Simulation summary

The reaction RuO4 → RuO4* (between the inhibitors) at a full inhibitor layer of butanethiol (bound by BuSH → C4H9S* + ½ H2; 5.7 per nm²) on bare Ru(0001) surface (slab cell with a surface area of 1.57 nm²) was studied in r2SCAN+rVV10 (remark: not checked against measurements; the adsorbed precursor is ionized, so this holds only at about one per cell; the inhibitors move aside, over an unknown barrier; the top may be a constrained point on the way into the layer), where its activation barrier from the adsorbed state equals 1.39 eV.
The band of the O-H stretch of hydrogen-bonded OH bonded to Si (the lower in wavenumber of 2 such; one mode per cell) at the reacting site before the step O-H* + O-SiCl3* → (O)2SiCl2* + HCl (earlier: SiCl4 binds at O-H and loses Cl as HCl) on a-SiO2 (4.1 OH/nm²) (A_cell = 1.5 nm²) was studied in PBEsol (remark: such values missed their lab check in r2SCAN+rVV10; one small patch, and a learned potential made the glass), where its harmonic wavenumber equals 3228 cm⁻¹.